Computed values

PdBi4 (P4/nbm) was studied in r2SCAN+rVV10, where its shortest Pd–Bi bond length equals 2.93 Å.
Within r²SCAN, Au2B2Se3S (C2) is found to have a shortest B–S bond length of 1.95 Å, a shortest B–Se bond length of 2.09 Å and a shortest Au–S bond length of 2.48 Å.
Within r²SCAN, KNaRu2O8 (C2/m) is found to have a shortest Ru–O bond length of 1.72 Å, a shortest Na–O bond length of 2.41 Å and a shortest K–O bond length of 2.68 Å.
Mg2Zn (I4/mcm, tetragonal) was studied in r²SCAN, where its nearest-neighbour spacing d(Zn–Zn) equals 2.60 Å and its shortest Mg–Zn bond length equals 2.83 Å.